## Ag₉Au (Pmmm)
DFT-PBEsol results
minimum optical phonon frequency ω_min at the Γ point (imaginary modes negative): 31.55 1/cm

## La₂CoCuSi₄ (Amm2)
MACE-MPA-0 (machine-learned potential) results
minimum optical phonon frequency ω_min at the Γ point (imaginary modes negative): 66.82 1/cm